Calculated properties

tetragonal CI4 (space group I-42m); rev-vdW-DF2; volume per atom: 36.6 Å3/atom
monoclinic Ag2HgS3SeSi (space group Cm); DFT (PBEsol); volume per atom: 22.4 Å3/atom
monoclinic Mg5O6Ta (space group C2/m); DFT (PBEsol) (remark: doubtful: a missing or small moment may come from starting with too little spin, or none); volume per atom: 9.8 Å3/atom
monoclinic C4TaV2W (space group C2/m); r2SCAN+D3(BJ); volume per atom: 9.8 Å3/atom
monoclinic Al4CaPd2Si2Sr (space group C2), (100) biaxial strain, ε = +1.2%; r2SCAN meta-GGA; volume per atom: 19.3 Å3/atom
orthorhombic CaIrNi (space group Imma); r2SCAN+rVV10; volume per atom: 16.2 Å3/atom
monoclinic GaOSc3 (space group C2/c); HSE06 hybrid DFT; volume per atom: 17.8 Å3/atom
rhombohedral LiO6ScTi2 (space group R3); SevenNet-l3i5 (machine-learned potential); volume per atom: 10.8 Å3/atom
trigonal HfSn2Ti3 (space group P-3m1); SevenNet-l3i5 (machine-learned potential); volume per atom: 19.4 Å3/atom
trigonal AlF6NiTl (space group P312); DFT (PBEsol); volume per atom: 15.2 Å3/atom
La3Y3P2As4 (space group C2), +1.5% uniaxial strain along [010]; r2SCAN meta-GGA; volume per atom: 26.8 Å3/atom
monoclinic AgAuMo16 (space group C2/m); DFT (PBEsol); volume per atom: 15.6 Å3/atom